Q: What does transition-state theory on optB88-vdW//r2SCAN+rVV10 give for the reaction O-H* + Ru(EtCp)(NC4H4) → O-Ru(EtCp)* + pyrrole (Ru(EtCp)(NC4H4) = (ethylcyclopentadienyl)(pyrrolyl)ruthenium) on SiOCH, modeled as methylated amorphous SiO₂ with 2.8 Si-CH₃ and 1.4 OH per nm² (surface cell area 1.45 nm², p = 10 Pa) (remark: not checked against measurements; one patch of a glass that a learned potential made; the slab may have a lower form)?
A: The Arrhenius desorption energy E_des of the gaseous product, T = 250 °C is 1.21 eV and the base-10 logarithm of the product desorption rate constant in s⁻¹ at 250 °C is 5.7.